{"compound": "Mn₃RuGaSb₅", "space_group": "C2/m", "method": "r2SCAN+rVV10", "remark": "the magnetic order is undecided", "largest local moment [Bohr magnetons]": 3.67, "saturation magnetisation μ_0M_s [T]": 0.59, "magnitude of the spin polarization at the Fermi level [%]": 21, "energy change from FM to the most stable non-FM ordering [meV per magnetic atom]": 2}